{"formula": "Be-substituted polar orthorhombic Hf0.5Zr0.5O2 with Be on 6.25% of cation sites and 3.12% of the O sites vacant to compensate it", "case": "σ = 0, single SQS configuration, Hf15Zr15Be2O62", "xc": "r2SCAN+rVV10", "mean Bader charge of Be [e]": 1.76, "mean Bader charge of Hf [e]": 2.72, "mean Bader charge of Zr [e]": 2.69, "mean Bader charge of O [e]": -1.37}
{"formula": "rupture of the Si–N linkage of Si(NH2)3–NHSiH3 (a molecular model of silicon nitride) on reaction with the F⁻ ion in water", "case": "plus 3 explicit H2O, etchant conc. 1 M, proceeding associatively", "xc": "PBE0-D3(BJ)/SMD//B3LYP-D4", "remark": "this method missed its lab check; the change with temperature is unreliable; ωB97M-V's Si-N barriers are far below those from measured etch rates", "log10 of the Eyring rate per bond in s⁻¹ (80 °C, 1 mol/L of etchant)": -1.5}
{"formula": "HF-induced Si–N bond scission at the Si(NH2)2-NH unit of the silicon nitride model ring Si(NH2)2NH(SiH2NH) in water", "case": "plus 3 explicit H2O, etchant conc. 1 M, proceeding associatively", "xc": "PBE0-D3(BJ)/SMD//B3LYP-D4", "remark": "this method missed its lab check", "Gibbs energy of the reactant complex relative to the separated reactants (25 °C) [kJ/mol]": 1.9, "Gibbs energy of the first transition state relative to the separated reactants (Si-F forms, 25 °C) [kJ/mol]": 12.4, "Gibbs energy of the first intermediate relative to the separated reactants (adduct, 25 °C) [kJ/mol]": -46.4, "Gibbs energy of the second transition state relative to the separated reactants (H transfer, 25 °C) [kJ/mol]": -31.0, "Gibbs energy of the second intermediate relative to the separated reactants (adduct, 25 °C) [kJ/mol]": -38.1, "Gibbs energy of the third transition state relative to the separated reactants (Si-N breaks and H transfer, 25 °C) [kJ/mol]": -37.6}
{"formula": "N1 Ta1", "sg": "P-6m2, #187", "case": "freestanding (0001) thin film (t = 0.72 nm), 5 atomic layers, Ta-terminated on both sides, ordered O adlayer of 6.7 atoms/nm² on the top surface, T = 300 K, transport along [1-100]", "xc": "RPBE on rescaled r2SCAN geometries", "remark": "not checked against measurements; a slightly lower magnetic state may exist", "ballistic conductance per width [G₀/nm]": 7.31, "ballistic conductance per cross-sectional area [×10¹⁵ S/m²]": 0.778, "ratio to the bulk's ballistic conductance per area": 18.8, "ratio to the bulk's conductivity (at the same constant relaxation time)": 16.8}
{"formula": "one Cl atom on free-standing graphene with a six-atom hole (one ring) whose 6 rim atoms each carry one H", "xc": "rev-vdW-DF2 on r2SCAN+rVV10 geometries", "remark": "r2SCAN+rVV10 missed the one such barrier measured; partly strain, at r2SCAN+rVV10's lattice constant", "barrier to pass through the sheet from where it lands [eV]": 1.54, "energy relative to the free atom (at the transition state for passing through) [eV]": -0.19, "energy relative to ½ Cl2 (at the transition state for passing through) [eV]": 1.23}
{"formula": "polar Pca2₁ HfO2 with cation-site fractions of 6.25% La and 6.25% Nb", "case": "(001) film, -2% epitaxial strain, one Hf28La2Nb2O64 SQS supercell", "xc": "LDA", "remark": "not checked against measurements", "mean static permittivity (at fixed strain)": 22.2, "static permittivity normal to the film (at fixed strain)": 23.1, "mean optical permittivity": 5.31, "static permittivity along the long axis a (at fixed strain)": 19.5, "static permittivity along b (at fixed strain)": 24.1, "static permittivity along the polar axis c (at fixed strain)": 23.1}
{"formula": "the aqueous half-reaction [CrO2F4]²⁻ + 3 H⁺ + 3 e⁻ ⇌ [CrF4(OH)(H2O)]²⁻", "xc": "PBE0-D3(BJ)/SMD//B3LYP-D4 with 12 explicit outer waters", "remark": "the method's mean absolute error on like measurements is 0.19 V", "standard reduction potential vs SHE [V]": 1.90}
{"formula": "the reaction H2* + Cl* → HCl* + H* on Rh(111) precovered with 6.0 I per nm²", "case": "1.01 nm² cell", "xc": "harmonic transition-state theory on optB88-vdW//rev-vdW-DF2", "remark": "the same calculation in rev-vdW-DF2 missed its lab check on clean surfaces' barriers; DFT didn't follow the whole path", "log10 of the forward rate constant in s⁻¹ (200 °C, per site at unit coverages)": 1.9, "log10 of the forward rate constant in s⁻¹ (300 °C, per site at unit coverages)": 3.7, "log10 of the forward rate constant in s⁻¹ (400 °C, per site at unit coverages)": 5.0, "log10 of the backward rate constant in s⁻¹ (300 °C, per site at unit coverages)": 6.0}